First-principles data

Calculations on SrCr2VO6 (Cmc2_1, orthorhombic) with r2SCAN+U yield a net magnetization of 0.0 μB/atom.